Calculated properties

Formula	System	Method	Remark	Result
a-InGaZnO (In:Ga:Zn = 1:4:1)	O atom (bonded to 3 Ga; 2.82 Å from the defect) at an O vacancy (charge 0; the missing O was bonded to 2 Ga and 1 Zn; nearest metals Ga at 1.5 Å, Ga at 1.6 Å, Zn at 2.7 Å, Ga at 3.0 Å and Ga at 3.5 Å)	r2SCAN meta-GGA	such values missed their lab check; a learned potential made the glass	nuclear quadrupole coupling constant C_Q of ¹⁷O 6.28 MHz; quadrupole asymmetry parameter η 0.05
amorphous In-Ga oxide (In:Ga = 1:2)	O atom (bonded to 1 In and 2 Ga; 3.94 Å from the defect) at an O vacancy (charge +2; the missing O was bonded to 2 In and 2 Ga; nearest metals Ga at 2.3 Å, In at 2.4 Å, Ga at 2.4 Å, In at 2.4 Å and Ga at 3.3 Å)	r2SCAN meta-GGA	such values missed their lab check; a learned potential made the glass	nuclear quadrupole coupling constant C_Q of ¹⁷O 6.21 MHz; quadrupole asymmetry parameter η 0.58
amorphous In-Zn oxide (In:Zn = 5:1)	O atom (bonded to 3 In and 1 Zn; 3.34 Å from the defect) at interstitial H (charge +1; as a hydroxyl; nearest metals In at 2.6 Å, In at 2.8 Å, In at 2.9 Å, In at 2.9 Å and In at 3.1 Å)	HSE06 on r²SCAN geometries	such values missed their lab check; a learned potential made the glass; the sign means little, as η is near 1	nuclear quadrupole coupling constant C_Q of ¹⁷O 1.08 MHz
amorphous In-Ga oxide (In:Ga = 1:1)	O atom (bonded to 2 In and 2 Ga at 1.89 to 2.30 Å), defect-free, quenched sample 6	r²SCAN with semicore states	such values missed their lab check; a learned potential made the glass	nuclear quadrupole coupling constant C_Q of ¹⁷O -3.34 MHz
a-Ga-Zn-O (cation ratio Ga:Zn = 5:1)	O atom (bonded to 3 Ga; 3.12 Å from the defect) at an O vacancy holding two H (charge +2; as one H on metal and a hydroxyl; the missing O was bonded to 2 Ga and 1 Zn; nearest metals Ga at 1.8 Å, Ga at 2.1 Å, Zn at 2.5 Å, Ga at 2.9 Å and Ga at 3.1 Å)	r2SCAN meta-GGA	such values missed their lab check; a learned potential made the glass	nuclear quadrupole coupling constant C_Q of ¹⁷O 4.79 MHz; quadrupole asymmetry parameter η 0.57